With transition-state theory on optB88-vdW//r2SCAN+rVV10, we obtain for the reaction [C2H4S2]H* + HfCl4 → [C2H4S2]HfCl3* + HCl at a full inhibitor layer of 1,2-ethanedithiol (bound by ethanedithiol + OH* → C2H5S2* + H2O; 3.3 per nm²), less one molecule per cell, on amorphous HfO2 with 6.7 OH per nm² (1.19 nm² cell, gas at 10 Pa) (remark: not checked against measurements; one patch of a glass that a learned potential made; with estimated vibrations) a log10 of the forward rate constant from the adsorbed state (s⁻¹) at 250 °C of 2.3.